DFT results

Crystal & Space group & System & Method & Remark & Result \\
\hline
AuCu3Sn4 & P-3m1 & (10-10) surface, 7.4 Å film & GGA-PBE & - & electronic density of states near the Fermi level (within about 0.2 eV) 0.554 states/eV per atom \\
Ag$_{2}$CuSn & No. 31 & (100) facet, 6.9 Å thick film & optB88-vdW & - & electronic density of states near the Fermi level (within about 0.2 eV) 0.314 states/eV per atom \\
TaWS$_{2}$Se$_{2}$ & No. 8 & 2D sheet, 1L & r²SCAN & - & electronic density of states near the Fermi level (within about 0.2 eV) 0.540 states/eV per atom \\
MgAg$_{2}$ & No. 71 & (001) facet, 8.8 Å thick film & r²SCAN & - & electronic density of states near the Fermi level (within about 0.2 eV) 0.280 states/eV per atom \\
In & No. 139 & (110) facet, 13.5 Å thick film & PBEsol+D3(BJ)+SOC & - & electronic density of states near the Fermi level (within about 0.2 eV) 0.510 states/eV per atom \\
IrPtAu$_{2}$ & No. 187 & (11-20) facet, 6.9 Å thick film & r²SCAN & - & electronic density of states near the Fermi level (within about 0.2 eV) 0.883 states/eV per atom \\
C54 TiSi$_{2}$ & No. 70 & (100) facet, 7.2 Å thick film & GGA-PBE & - & electronic density of states near the Fermi level (within about 0.2 eV) 0.644 states/eV per atom \\
PdTa$_{2}$S$_{4}$Se$_{2}$ & No. 12 & 2D sheet, 2-layer stack & PBE+D3(BJ) & - & electronic density of states near the Fermi level (within about 0.2 eV) 0.152 states/eV per atom \\
CoCu & No. 187 & - & GGA-PBEsol & - & electronic density of states near the Fermi level (within about 0.2 eV) 1.052 states/eV per atom; mean carrier speed at the Fermi energy 3.106 10⁵ m/s; spin polarisation of the electronic states near the Fermi level -67.72 %; highest spin magnetic moment among all atomic sites 1.618 μ_B; arithmetic mean of the Voigt and Reuss shear moduli 74.03 GPa; E$_{VRH}$ 197.8 GPa \\
FeCl$_{2}$ & No. 166 & 2D sheet, 3-layer stack & DFT-LDA & - & electronic density of states near the Fermi level (within about 0.2 eV) 0.833 states/eV per atom; spin polarisation of the electronic states near the Fermi level -100 %; highest spin magnetic moment among all atomic sites 3.482 μ_B \\
B2 CoFe & Pm-3m & (110) surface, 12.1 Å film & GGA-PBE & doubtful & electronic density of states near the Fermi level (within about 0.2 eV) 0.605 states/eV per atom \\
HfSn & - & (11-20)-oriented slab, thickness ~8 Å, Li replacing the outermost Hf atoms & GGA-PBE & - & electronic density of states near the Fermi level (within about 0.2 eV) 0.656 states/eV per atom \\
tetrataenite (NiFe) & - & (110) facet, 10.5 Å thick film & r²SCAN & - & electronic density of states near the Fermi level (within about 0.2 eV) 0.740 states/eV per atom; spin polarisation of the electronic states near the Fermi level -66.75 %; highest spin magnetic moment among all atomic sites 3.133 μ_B \\
MgPt$_{2}$Al & - & (001)-oriented slab, slab thickness of about 10 Å, indexed in the ordered cell, Mg atoms nearest the surface replaced with Zn & GGA-PBEsol & doubtful & electronic density of states near the Fermi level (within about 0.2 eV) 0.426 states/eV per atom \\
C14 Be$_{2}$V & No. 194 & (10-10) facet, 11.3 Å thick film & GGA-PBEsol & - & electronic density of states near the Fermi level (within about 0.2 eV) 0.632 states/eV per atom \\
RuNiGe$_{2}$ & No. 4 & - & AM05 & doubtful & electronic density of states near the Fermi level (within about 0.2 eV) 0.206 states/eV per atom \\
B1 ZrN & - & (001) facet, 4.6 Å thick film & GGA-PBEsol & - & electronic density of states near the Fermi level (within about 0.2 eV) 0.472 states/eV per atom \\
Ca2N & R-3m & - & GGA-PBEsol & - & electronic density of states near the Fermi level (within about 0.2 eV) 0.300 states/eV per atom; mean carrier speed at the Fermi energy 4.589 10⁵ m/s \\
TiCoSi & P-62m & - & GGA-PBE & - & electronic density of states near the Fermi level (within about 0.2 eV) 0.750 states/eV per atom \\
NiCuSb$_{2}$ & No. 164 & (10-10) facet, 10.5 Å thick film & AM05 & - & electronic density of states near the Fermi level (within about 0.2 eV) 0.494 states/eV per atom \\
TiAu & - & (110)-oriented slab, ≈7-Å-thick layer & GGA-PBE & - & electronic density of states near the Fermi level (within about 0.2 eV) 1.010 states/eV per atom; spin polarisation of the electronic states near the Fermi level 30.67 %; highest spin magnetic moment among all atomic sites 0.747 μ_B \\
MoSi2-type Hf$_{2}$Cu & No. 139 & (001) facet, 11.2 Å thick film & GGA-PBEsol & - & electronic density of states near the Fermi level (within about 0.2 eV) 1.809 states/eV per atom \\
PaSb$_{2}$ & No. 129 & (100) facet, 6.4 Å thick film & GGA-PBEsol & - & electronic density of states near the Fermi level (within about 0.2 eV) 1.453 states/eV per atom \\
NiAs-type BiNi & No. 194 & (10-10) facet, 14.2 Å thick film & GGA-PBEsol & - & electronic density of states near the Fermi level (within about 0.2 eV) 0.719 states/eV per atom \\
dhcp Al & - & (0001) facet, 11.6 Å thick film & GGA-PBE & - & electronic density of states near the Fermi level (within about 0.2 eV) 0.467 states/eV per atom \\
rock-salt NbC & Fm-3m & - & optB88-vdW & - & electronic density of states near the Fermi level (within about 0.2 eV) 0.371 states/eV per atom; mean carrier speed at the Fermi energy 7.973 10⁵ m/s \\
TiVO$_{4}$ & No. 119 & (100) facet, 5.7 Å thick film & GGA-PBEsol & - & electronic density of states near the Fermi level (within about 0.2 eV) 0.290 states/eV per atom; spin polarisation of the electronic states near the Fermi level 78.99 %; highest spin magnetic moment among all atomic sites 0.834 μ_B \\
ZrTi$_{2}$NbN$_{4}$ & No. 160 & - & r²SCAN & - & electronic density of states near the Fermi level (within about 0.2 eV) 0.387 states/eV per atom \\
rock salt HfC & No. 225 & (001) facet, 9.2 Å thick film & GGA-PBEsol & - & electronic density of states near the Fermi level (within about 0.2 eV) 0.158 states/eV per atom \\
ordered Zr$_{0.5}$Ti$_{0.5}$Si$_{2}$ & No. 38 & (010) facet, 7.2 Å thick film & GGA-PBE & - & electronic density of states near the Fermi level (within about 0.2 eV) 0.628 states/eV per atom \\
Li & - & (11-20)-oriented slab, ≈8-Å-thick layer & GGA-PBEsol & - & electronic density of states near the Fermi level (within about 0.2 eV) 0.554 states/eV per atom \\
PdNb$_{2}$S$_{6}$ & No. 12 & 2D sheet, 2-layer stack & rev-vdW-DF2 & - & electronic density of states near the Fermi level (within about 0.2 eV) 0.171 states/eV per atom \\